With r2SCAN, we obtain for Au$_{3}$Mg$_{2}$MnSb$_{3}$ (Imm2) a bulk modulus B$_{0}$ of 81 GPa. Calculations on CsP$_{2}$Se$_{6}$Y (P312) with r2SCAN+rVV10 yield a bulk modulus B$_{0}$ of 18 GPa. When O3SiZn (ilmenite) is measured, the bulk modulus is 216 GPa (K' assumed 4, static compression XRD). Calculations on O$_{3}$SiZn (R3c) with r2SCAN yield a bulk modulus B$_{0}$ of 263 GPa. With r2SCAN, we obtain for P$_{4}$Ru (C2/c) a bulk modulus B$_{0}$ of 157 GPa. Calculations on Br$_{2}$MnPbS (Pnma) with r2SCAN+U+rVV10 yield a bulk modulus B$_{0}$ of 39 GPa. With r2SCAN+rVV10, we obtain for H$_{4}$Na$_{2}$Pd (P4/mmm) a bulk modulus B$_{0}$ of 27 GPa. Calculations on AgAuSiTe$_{4}$Zn (I$\bar{4}$) with r2SCAN+rVV10 yield a bulk modulus B$_{0}$ of 54 GPa. Calculations on GeS$_{4}$Zn$_{2}$ (I$\bar{4}$) with r2SCAN yield a bulk modulus B$_{0}$ of 51 GPa. Calculations on Fe$_{2}$Ga (P6$_{2}$22) with r2SCAN yield a bulk modulus B$_{0}$ of 160 GPa. With r2SCAN, we obtain for BMg$_{3}$N$_{3}$ (P4/mmm) a bulk modulus B$_{0}$ of 124 GPa. With r2SCAN+D4, we obtain for F$_{6}$GeO$_{18}$S$_{6}$Se$_{2}$Te$_{2}$ (P$\bar{1}$) a bulk modulus B$_{0}$ of 9 GPa. Calculations on Cu$_{3}$Pt$_{2}$ (P6$_{3}$/mmc) with r2SCAN yield a bulk modulus B$_{0}$ of 206 GPa.